amorphous InGaZnO4, In atom (bonded to 5 O; to 6 O without the defect; 2.33 Å from the defect) at an O vacancy (charge +2; the missing O was bonded to 2 In and 1 Zn; nearest metals Zn at 2.0 Å, In at 2.1 Å, In at 2.3 Å, Zn at 2.7 Å and Zn at 3.1 Å) by r2SCAN meta-GGA (remark: not checked against measurements; a learned potential made the glass; without the cell's charged background, about 0.2 eV higher per unit of positive charge; with the core hole its sign may differ) → initial-state In 1s core-level binding energy shift relative to the In average in the defect-free film 0.20 eV, initial-state In 1s core-level binding energy shift relative to the same atom in the defect-free structure 0.33 eV
amorphous InGaZnO_x (In/Ga/Zn molar ratio 5/1/3), In atom (with a share of the trapped electrons; neighbours O at 2.12, 2.14, 2.25 and 2.32 Å; nearest metal Zn at 2.62 Å; 3.66 Å from the defect) at interstitial H (charge -1; as a hydroxyl; nearest metals Zn at 2.4 Å, In at 2.6 Å, Zn at 2.6 Å, In at 2.7 Å and Zn at 2.9 Å) by r2SCAN meta-GGA (remark: not checked against measurements; a learned potential made the glass; it may ionize in a larger cell; metals trap two of the electrons, and in HSE06 such forms are almost never as stable as charge +1; includes a lasting rearrangement of the glass; without the cell's charged background, about 0.2 eV higher per unit of positive charge; with the core hole its sign may differ) → initial-state In 1s core-level binding energy shift relative to the In average in the defect-free film -0.30 eV, initial-state In 1s core-level binding energy shift relative to the same atom in the defect-free structure -0.39 eV
amorphous indium-zinc oxide (2:1 In:Zn), In atom (bonded to 5 O; to 6 O without the defect; 2.18 Å from the defect) at an O vacancy (charge +2; the missing O was bonded to 3 In and 1 Zn; nearest metals In at 2.1 Å, In at 2.2 Å, Zn at 2.3 Å, In at 2.7 Å and Zn at 3.2 Å) by r2SCAN meta-GGA (remark: not checked against measurements; a learned potential made the glass; includes a lasting rearrangement of the glass; without the cell's charged background, about 0.2 eV higher per unit of positive charge; with the core hole its sign may differ) → initial-state In 1s core-level binding energy shift relative to the In average in the defect-free film 0.03 eV, initial-state In 1s core-level binding energy shift relative to the same atom in the defect-free structure 0.36 eV
amorphous InGaZnO_x (In/Ga/Zn molar ratio 1/2/1), In atom (bonded to 5 O; to 6 O without the defect; 3.87 Å from the defect) at interstitial H (charge -1; as H on metal; nearest metals Zn at 1.6 Å, In at 1.9 Å, Ga at 2.8 Å, In at 2.9 Å and In at 2.9 Å) by r2SCAN meta-GGA (remark: not checked against measurements; a learned potential made the glass; usually not the lowest form at this charge; without the cell's charged background, about 0.2 eV higher per unit of positive charge; with the core hole its sign may differ) → initial-state In 1s core-level binding energy shift relative to the In average in the defect-free film 0.06 eV, initial-state In 1s core-level binding energy shift relative to the same atom in the defect-free structure -0.22 eV
amorphous InGaZnO_x (In/Ga/Zn molar ratio 1/3/6), In atom (bonded to 5 O; 2.80 Å from the defect) at interstitial H (charge -1; as a hydroxyl; nearest metals Zn at 2.4 Å, Zn at 2.4 Å, Zn at 2.6 Å, Ga at 2.7 Å and Ga at 2.8 Å) by r2SCAN meta-GGA (remark: not checked against measurements; a learned potential made the glass; metals trap two of the electrons, and in HSE06 such forms are almost never as stable as charge +1; includes a lasting rearrangement of the glass; without the cell's charged background, about 0.2 eV higher per unit of positive charge; with the core hole its sign may differ) → initial-state In 1s core-level binding energy shift relative to the In average in the defect-free film 0.11 eV, initial-state In 1s core-level binding energy shift relative to the same atom in the defect-free structure -0.11 eV
amorphous InGaZnO_x (In/Ga/Zn molar ratio 4/2/3), In atom (bonded to 5 O; 3.50 Å from the defect) at interstitial H (charge -1; as a hydroxyl; nearest metals In at 2.6 Å, In at 2.7 Å, In at 3.0 Å, Zn at 3.0 Å and In at 3.2 Å) by r2SCAN meta-GGA (remark: not checked against measurements; a learned potential made the glass; metals trap two of the electrons, and in HSE06 such forms are almost never as stable as charge +1; without the cell's charged background, about 0.2 eV higher per unit of positive charge; with the core hole its sign may differ) → initial-state In 1s core-level binding energy shift relative to the In average in the defect-free film -0.25 eV, initial-state In 1s core-level binding energy shift relative to the same atom in the defect-free structure -0.56 eV
amorphous In-Ga-Zn oxide (In:Ga:Zn = 2:1:1), In atom (with a share of the trapped electrons; neighbours O at 2.08, 2.11, 2.21 and 2.27 Å; nearest metal In at 3.03 Å; 2.26 Å from the defect) at an O vacancy holding one H (charge -1; as H on metal; the missing O was bonded to 2 In and 1 Ga; nearest metals In at 1.9 Å, Ga at 2.1 Å, In at 2.3 Å, Zn at 2.7 Å and Zn at 3.2 Å) by r2SCAN meta-GGA (remark: not checked against measurements; a learned potential made the glass; it may ionize in a larger cell; metals trap two of the electrons, and in HSE06 such forms are almost never as stable as charge +1; without the cell's charged background, about 0.2 eV higher per unit of positive charge; with the core hole its sign may differ) → initial-state In 1s core-level binding energy shift relative to the In average in the defect-free film 0.02 eV, initial-state In 1s core-level binding energy shift relative to the same atom in the defect-free structure -0.10 eV
amorphous InGaZnO_x (In/Ga/Zn molar ratio 4/1/1), In atom (bonded to 6 O; 3.70 Å from the defect) at interstitial H (charge -1; as H on metal; nearest metals In at 1.8 Å, Zn at 2.1 Å, In at 2.6 Å, Zn at 2.8 Å and In at 3.0 Å) by r2SCAN meta-GGA (remark: not checked against measurements; a learned potential made the glass; usually not the lowest form at this charge; without the cell's charged background, about 0.2 eV higher per unit of positive charge; with the core hole its sign may differ) → initial-state In 1s core-level binding energy shift relative to the In average in the defect-free film -0.09 eV, initial-state In 1s core-level binding energy shift relative to the same atom in the defect-free structure -0.01 eV
amorphous indium-zinc oxide (5:1 In:Zn), In atom (bonded to 6 O; 3.04 Å from the defect) at interstitial H (charge -1; as H on metal; nearest metals In at 1.8 Å, In at 2.6 Å, In at 2.7 Å, In at 3.0 Å and In at 3.1 Å) by r2SCAN meta-GGA (remark: not checked against measurements; a learned potential made the glass; usually not the lowest form at this charge; without the cell's charged background, about 0.2 eV higher per unit of positive charge; with the core hole its sign may differ) → initial-state In 1s core-level binding energy shift relative to the In average in the defect-free film 0.20 eV, initial-state In 1s core-level binding energy shift relative to the same atom in the defect-free structure -0.11 eV
amorphous indium-zinc oxide (1:1 In:Zn), In atom (bonded to 6 O; 3.85 Å from the defect) at interstitial H (charge -1; as a hydroxyl; nearest metals Zn at 2.3 Å, In at 2.5 Å, In at 2.6 Å, In at 2.8 Å and In at 2.8 Å) by r2SCAN meta-GGA (remark: not checked against measurements; a learned potential made the glass; metals trap two of the electrons, and in HSE06 such forms are almost never as stable as charge +1; includes a lasting rearrangement of the glass; without the cell's charged background, about 0.2 eV higher per unit of positive charge; with the core hole its sign may differ) → initial-state In 1s core-level binding energy shift relative to the In average in the defect-free film -0.10 eV, initial-state In 1s core-level binding energy shift relative to the same atom in the defect-free structure -0.15 eV
amorphous indium-gallium oxide (1:1 In:Ga), In atom (bonded to 6 O; 2.57 Å from the defect) at interstitial H (charge +1; as a hydroxyl; nearest metals In at 2.6 Å, Ga at 2.8 Å, In at 2.8 Å, Ga at 3.0 Å and Ga at 3.0 Å) by r2SCAN meta-GGA (remark: not checked against measurements; a learned potential made the glass; without the cell's charged background, about 0.2 eV higher per unit of positive charge; with the core hole its sign may differ) → initial-state In 1s core-level binding energy shift relative to the In average in the defect-free film 0.39 eV, initial-state In 1s core-level binding energy shift relative to the same atom in the defect-free structure 0.44 eV
amorphous indium-gallium oxide (2:1 In:Ga), In atom (bonded to 6 O; 2.61 Å from the defect) at interstitial H (charge -1; as a hydroxyl; nearest metals In at 2.4 Å, In at 2.5 Å, In at 2.6 Å, Ga at 2.8 Å and In at 3.1 Å) by r2SCAN meta-GGA (remark: not checked against measurements; a learned potential made the glass; the structure isn't a minimum in HSE06; it may ionize in a larger cell; metals trap two of the electrons, and in HSE06 such forms are almost never as stable as charge +1; without the cell's charged background, about 0.2 eV higher per unit of positive charge; with the core hole its sign may differ) → initial-state In 1s core-level binding energy shift relative to the In average in the defect-free film -0.28 eV, initial-state In 1s core-level binding energy shift relative to the same atom in the defect-free structure -0.05 eV